Relaxed structures from a DFT study of these cases:
- a parallel bilayer of GaSe in AbbA BccB stacking; under a vertical pressure of 2 GPa, sites lettered from the bottom, anions in capitals
- a parallel bilayer of GaSe midway between AbbA BccB and AbbA CaaC stacking; under a vertical pressure of 2 GPa, sites lettered from the bottom, anions in capitals
- a parallel bilayer of GaSe in AbbA AbbA stacking; under a vertical pressure of 2 GPa, sites lettered from the bottom, anions in capitals
- a parallel bilayer of GaSe sliding from AbbA BccB to AbbA CaaC stacking; under a vertical pressure of 2 GPa, sites lettered from the bottom, anions in capitals
- a parallel bilayer of GaSe with its upper layer shifted 1/6 of the cell's long diagonal from AbbA AbbA stacking; under a vertical pressure of 2 GPa, sites lettered from the bottom, anions in capitals
- a parallel bilayer of GaSe with its upper layer shifted 5/12 of the cell's long diagonal from AbbA AbbA stacking; under a vertical pressure of 2 GPa, sites lettered from the bottom, anions in capitals

They can include metastable forms, forms that only their symmetry keeps from distorting, and reference structures, such as a clean host or a free molecule. Many lattices were held, and may come from another functional.

A free-standing sheet (4 Ga and 4 Se atoms), relaxed in r2SCAN+rVV10 under a vertical pressure of 2 GPa:
8
Lattice="3.2484 -1.8754 0 3.2484 1.8754 0 0 0 27" pbc="T T F"
Se 0 0 6.982
Ga 2.166 0 8.127
Ga 2.166 0 10.541
Se 0 0 11.692
Se 0 0 15.308
Ga 2.166 0 16.459
Ga 2.166 0 18.873
Se 0 0 20.018

A free-standing sheet (4 Ga and 4 Se atoms), relaxed in r2SCAN+rVV10 with the layers' lateral shift held under a vertical pressure of 2 GPa:
8
Lattice="3.2484 -1.8754 0 3.2484 1.8754 0 0 0 27" pbc="T T F"
Se 0.028 0 7.119
Ga 2.194 0 8.264
Ga 2.142 0 10.677
Se 6.464 0 11.827
Se 1.113 0 15.173
Ga 3.269 0 16.322
Ga 3.224 0 18.736
Se 1.057 0 19.881

A free-standing sheet (4 Ga and 4 Se atoms), relaxed in r2SCAN+rVV10 under a vertical pressure of 2 GPa:
8
Lattice="3.2484 -1.8754 0 3.2484 1.8754 0 0 0 27" pbc="T T F"
Se 0 0 7.287
Ga 2.166 0 8.432
Ga 2.166 0 10.845
Se 0 0 11.995
Se 2.166 0 15.007
Ga 4.331 0 16.154
Ga 4.331 0 18.568
Se 2.166 0 19.713

A free-standing sheet (4 Ga and 4 Se atoms), relaxed in r2SCAN+rVV10 with the layers' lateral shift held under a vertical pressure of 2 GPa:
8
Lattice="3.2484 -1.8754 0 3.2484 1.8754 0 0 0 27" pbc="T T F"
Se 6.486 0 7.258
Ga 2.155 0 8.403
Ga 2.176 0 10.816
Se 0.011 0 11.966
Se 2.697 0 15.035
Ga 4.869 0 16.183
Ga 4.879 0 18.596
Se 2.714 0 19.742

A free-standing sheet (4 Ga and 4 Se atoms), relaxed in r2SCAN+rVV10 with the layers' lateral shift held under a vertical pressure of 2 GPa:
8
Lattice="3.2484 -1.8754 0 3.2484 1.8754 0 0 0 27" pbc="T T F"
Se 6.494 0 7.238
Ga 2.163 0 8.384
Ga 2.169 0 10.797
Se 0.001 0 11.945
Se 3.249 0 15.055
Ga 5.418 0 16.203
Ga 5.412 0 18.616
Se 3.246 0 19.762

A free-standing sheet (4 Ga and 4 Se atoms), relaxed in rev-vdW-DF2 under a vertical pressure of 2 GPa:
8
Lattice="3.2759 -1.8914 0 3.2759 1.8914 0 0 0 27" pbc="T T F"
Se 0 0 6.963
Ga 2.184 0 8.126
Ga 2.184 0 10.556
Se 0 0 11.726
Se 0 0 15.274
Ga 2.184 0 16.444
Ga 2.184 0 18.874
Se 0 0 20.037

A free-standing sheet (4 Ga and 4 Se atoms), relaxed in rev-vdW-DF2 with the layers' lateral shift held under a vertical pressure of 2 GPa:
8
Lattice="3.2759 -1.8914 0 3.2759 1.8914 0 0 0 27" pbc="T T F"
Se 0.034 0 7.104
Ga 2.218 0 8.267
Ga 2.155 0 10.696
Se 6.513 0 11.867
Se 1.128 0 15.134
Ga 3.3 0 16.304
Ga 3.246 0 18.733
Se 1.061 0 19.896

A free-standing sheet (4 Ga and 4 Se atoms), relaxed in rev-vdW-DF2 under a vertical pressure of 2 GPa:
8
Lattice="3.2759 -1.8914 0 3.2759 1.8914 0 0 0 27" pbc="T T F"
Se 0 0 7.279
Ga 2.184 0 8.442
Ga 2.184 0 10.871
Se 0 0 12.042
Se 2.184 0 14.96
Ga 4.368 0 16.128
Ga 4.368 0 18.557
Se 2.184 0 19.72

A free-standing sheet (4 Ga and 4 Se atoms), relaxed in rev-vdW-DF2 with the layers' lateral shift held under a vertical pressure of 2 GPa:
8
Lattice="3.2759 -1.8914 0 3.2759 1.8914 0 0 0 27" pbc="T T F"
Se 6.536 0 7.251
Ga 2.168 0 8.414
Ga 2.199 0 10.843
Se 0.016 0 12.013
Se 2.717 0 14.988
Ga 4.908 0 16.157
Ga 4.923 0 18.586
Se 2.739 0 19.749

A free-standing sheet (4 Ga and 4 Se atoms), relaxed in rev-vdW-DF2 with the layers' lateral shift held under a vertical pressure of 2 GPa:
8
Lattice="3.2759 -1.8914 0 3.2759 1.8914 0 0 0 27" pbc="T T F"
Se 6.547 0 7.223
Ga 2.179 0 8.386
Ga 2.191 0 10.815
Se 0.003 0 11.985
Se 3.279 0 15.015
Ga 5.467 0 16.185
Ga 5.455 0 18.614
Se 3.271 0 19.777

A free-standing sheet (4 Ga and 4 Se atoms), relaxed in optB86b-vdW under a vertical pressure of 2 GPa:
8
Lattice="3.2677 -1.8866 0 3.2677 1.8866 0 0 0 27" pbc="T T F"
Se 0 0 6.961
Ga 2.178 0 8.127
Ga 2.178 0 10.553
Se 0 0 11.726
Se 0 0 15.274
Ga 2.178 0 16.447
Ga 2.178 0 18.873
Se 0 0 20.039

A free-standing sheet (4 Ga and 4 Se atoms), relaxed in optB86b-vdW with the layers' lateral shift held under a vertical pressure of 2 GPa:
8
Lattice="3.2677 -1.8866 0 3.2677 1.8866 0 0 0 27" pbc="T T F"
Se 0.035 0 7.102
Ga 2.213 0 8.268
Ga 2.148 0 10.693
Se 6.496 0 11.866
Se 1.126 0 15.134
Ga 3.293 0 16.307
Ga 3.237 0 18.732
Se 1.058 0 19.898

A free-standing sheet (4 Ga and 4 Se atoms), relaxed in optB86b-vdW under a vertical pressure of 2 GPa:
8
Lattice="3.2677 -1.8866 0 3.2677 1.8866 0 0 0 27" pbc="T T F"
Se 0 0 7.277
Ga 2.178 0 8.444
Ga 2.178 0 10.869
Se 0 0 12.041
Se 2.178 0 14.961
Ga 4.357 0 16.131
Ga 4.357 0 18.556
Se 2.178 0 19.722

A free-standing sheet (4 Ga and 4 Se atoms), relaxed in optB86b-vdW with the layers' lateral shift held under a vertical pressure of 2 GPa:
8
Lattice="3.2677 -1.8866 0 3.2677 1.8866 0 0 0 27" pbc="T T F"
Se 6.52 0 7.247
Ga 2.163 0 8.413
Ga 2.194 0 10.839
Se 0.016 0 12.011
Se 2.71 0 14.99
Ga 4.896 0 16.161
Ga 4.911 0 18.586
Se 2.733 0 19.752

A free-standing sheet (4 Ga and 4 Se atoms), relaxed in optB86b-vdW with the layers' lateral shift held under a vertical pressure of 2 GPa:
8
Lattice="3.2677 -1.8866 0 3.2677 1.8866 0 0 0 27" pbc="T T F"
Se 6.531 0 7.222
Ga 2.174 0 8.388
Ga 2.185 0 10.813
Se 0.003 0 11.985
Se 3.271 0 15.015
Ga 5.453 0 16.187
Ga 5.442 0 18.612
Se 3.263 0 19.778

A free-standing sheet (4 Ga and 4 Se atoms), relaxed in LDA under a vertical pressure of 2 GPa:
8
Lattice="3.2099 -1.8532 0 3.2099 1.8532 0 0 0 27" pbc="T T F"
Se 0 0 7.056
Ga 2.14 0 8.205
Ga 2.14 0 10.591
Se 0 0 11.75
Se 0 0 15.25
Ga 2.14 0 16.409
Ga 2.14 0 18.795
Se 0 0 19.944

A free-standing sheet (4 Ga and 4 Se atoms), relaxed in LDA with the layers' lateral shift held under a vertical pressure of 2 GPa:
8
Lattice="3.2099 -1.8532 0 3.2099 1.8532 0 0 0 27" pbc="T T F"
Se 0.029 0 7.198
Ga 2.168 0 8.348
Ga 2.115 0 10.734
Se 6.387 0 11.892
Se 1.099 0 15.108
Ga 3.23 0 16.266
Ga 3.185 0 18.652
Se 1.045 0 19.802

A free-standing sheet (4 Ga and 4 Se atoms), relaxed in LDA under a vertical pressure of 2 GPa:
8
Lattice="3.2099 -1.8532 0 3.2099 1.8532 0 0 0 27" pbc="T T F"
Se 0 0 7.394
Ga 2.14 0 8.544
Ga 2.14 0 10.929
Se 0 0 12.088
Se 2.14 0 14.914
Ga 4.28 0 16.07
Ga 4.28 0 18.456
Se 2.14 0 19.606

A free-standing sheet (4 Ga and 4 Se atoms), relaxed in LDA with the layers' lateral shift held under a vertical pressure of 2 GPa:
8
Lattice="3.2099 -1.8532 0 3.2099 1.8532 0 0 0 27" pbc="T T F"
Se 6.405 0 7.36
Ga 2.125 0 8.511
Ga 2.154 0 10.896
Se 0.015 0 12.054
Se 2.664 0 14.947
Ga 4.81 0 16.104
Ga 4.823 0 18.489
Se 2.683 0 19.639

A free-standing sheet (4 Ga and 4 Se atoms), relaxed in LDA with the layers' lateral shift held under a vertical pressure of 2 GPa:
8
Lattice="3.2099 -1.8532 0 3.2099 1.8532 0 0 0 27" pbc="T T F"
Se 6.415 0 7.332
Ga 2.135 0 8.482
Ga 2.146 0 10.867
Se 0.003 0 12.025
Se 3.213 0 14.975
Ga 5.356 0 16.133
Ga 5.345 0 18.518
Se 3.205 0 19.668

A free-standing sheet (4 Ga and 4 Se atoms), relaxed in r2SCAN+rVV10 with the layers' lateral shift held under a vertical pressure of 2 GPa:
8
Lattice="3.2484 -1.8754 0 3.2484 1.8754 0 0 0 27" pbc="T T F"
Se 3.246 1.848 7.192
Ga 2.163 -0.027 8.337
Ga 2.169 0.023 10.75
Se 3.25 -1.844 11.899
Se 3.25 0.437 15.101
Ga 5.417 0.446 16.25
Ga 5.411 0.496 18.663
Se 3.246 0.496 19.808
